We ran r2SCAN+rVV10 on orthorhombic K2ZnPb [Cmcm, No. 63] and found that its net magnetic moment μ is 0.00 μ_B/atom.

When cubic Li2PtAl [F-43m, No. 216] is calculated with anisotropic Eliashberg theory in PBEsol, the anisotropic Eliashberg T_c is 0.1 K.

We ran r2SCAN+rVV10 on tetragonal chromium difluoride dioxide [P-421m, No. 113] and found that its enthalpy of formation is -2.04 eV/atom.

When monoclinic LuSc(BO3)2 [P21/c, No. 14] is calculated with DFT-r2SCAN, the high-frequency dielectric constant ε_∞ (r2SCAN) is 3.45.

We ran a learned potential, Reuss's bound at 300 K, on a structure that the potential relaxed and DFT didn't on TaOsSb [F-43m] and found that its Reuss-averaged bulk modulus B_R at 300 K (ML potential) is 203 GPa.

When orthorhombic Li(NH3)I [Cmc21, No. 36] is calculated with DFT-HSE06, the calculated direct band gap is 5.15 eV.

When trigonal Au3ScBr6 [P312, No. 149] is calculated with DFT-r2SCAN, the enthalpy of formation is -0.83 eV/atom.

We ran DFT-r2SCAN on trigonal Na2PdF6 [P321, No. 150] and found that its enthalpy of formation is -2.26 eV/atom.

We ran r2SCAN, for the best-conducting or the mean polarisation on rhombohedral MgIr3Si7 [R-3c, No. 167] (remark: above a zero of ε1 at 0.79 eV that is too damped to count) and found that its E_pl of the lowest plasmon mode (best-conducting or average polarization) is 21.59 eV.

When tetragonal Na5Li4Ta3S12 [I-42m, No. 121] is calculated with DFT-r2SCAN, the calculated E_g is 2.97 eV.

We ran an optimally tuned hybrid (PBE-based, with a spin-orbit correction) on orthorhombic indium(II) sulfide [Pnnm, No. 58] and found that its calculated E_g^dir − E_g (optimally tuned hybrid) is 0.60 eV.

When tetragonal KAu4In4 [I4/m, No. 87] is calculated with r2SCAN+rVV10, the volume is 25.6 Å³ per atom.